First-principles data

Crystal, Space group, System, Theory, Remark, Result
Mg-Ag-Cu compound MgAgCu₂, "I4/mmm, #139", -, HSE, -, D(E) averaged from about 0.2 eV below to about 0.2 eV above E_F 0.240 states/eV per atom; mean carrier speed at the Fermi energy 14.38 10⁵ m/s
Sn₃Si₃Ge₈, "Cm, #8", -, GGA-PBEsol, -, E_f 0.1 eV/atom
MgSc₃N (magnesium scandium nitride), "P1, #1", "As(N) (site 2 of 2), 1 in 6", OFR2, doubtful: it includes the strain energy of another functional's geometry, ΔE_sub 3.0 eV
Cu-Ni-Al compound CuNiAl₃, "Cmcm, #63", -, MACE-MPA-0 (machine-learned potential), doubtful: the cell and its end members may not have kept one structure, energy relative to the composition-weighted average of Ni₂Al₃ and Cu₂Al₃ in their I4/mmm forms -0.893 meV per atom
Rb₂VF₄ (rubidium vanadium fluoride), "I4/mmm, #139", "Ba(Rb), 1 in 8", WC, doubtful, total spin moment m_s of the cell 0.021 Bohr magnetons; maximum spin magnetic moment on a single atom 2.545 Bohr magnetons
Mg-La-Ag compound Mg₅LaAg₄, "P4/mmm, #123", "V(Ag)⁰ (site 2 of 2), 40-atom cell", TM, -, D(E) averaged from about 0.4 eV below to about 0.4 eV above E_F 0.472 states/eV per atom
Ni₈N (nickel nitride), "Fm3̄m, #225", "(111) surface plane, 8.2 Å film", GGA-PBEsol, -, E_vac − E_F 5.3 eV
Cs₄Pb₄I₃Cl₉, "Pm, #6", -, TM, doubtful: it includes the strain energy of another functional's geometry, energy relative to the composition-weighted average of CsPbI₃ and CsPbCl₃ in their Pnma forms 18.92 meV per atom
Pt₂BiSbSe₂, "Pm, #6", -, GGA-PBEsol, -, energy relative to the composition-weighted average of PtSbSe and PtBiSe in their Pmn21 forms -0.272 meV per atom
Nb3In, P4/mmm, "(110) surface, 12.0 Å film", r2SCAN+SOC, -, E_vac − E_F 4.6 eV
In₆GaPAs₆, "R3m, #160", "Ga(As)⁰ (site 1 of 6), 42-atom cell", r²SCAN, "doubtful: the moment doesn't fit the electron count, so bands are partly filled on this k-mesh", total spin moment m_s of the cell 0.667 Bohr magnetons; maximum spin magnetic moment on a single atom 0.122 Bohr magnetons
Ti-Rh-Al compound TiRh₂Al, "I4/mmm, #139", -, HSE, -, calculated energy band gap 0.0 eV
ScPd2Ga, Fm-3m, -, LDA, doubtful: it includes the strain energy of another functional's geometry, E_f -0.9 eV/atom
Cr-Au compound CrAu₈, "I4/mmm, #139", "Pd(Au) (next to 10 Au and 2 Cr), 1 in 24", r²SCAN, -, D(E) averaged from about 0.4 eV below to about 0.4 eV above E_F 0.333 states/eV per atom; spin polarization near the Fermi level 10.05 %; maximum spin magnetic moment on a single atom 3.990 Bohr magnetons
BaCoSi₂ (barium cobalt silicide), "Pmmn, #59", -, GGA-PBEsol, -, volume 20 Å³ per atom
Mg-Pt-Ag compound Mg₄Pt₂Ag, "R3̄m, #166", -, r²SCAN, -, lattice parameter a 4.510 angstrom; cell parameter along the c axis 21.45 angstrom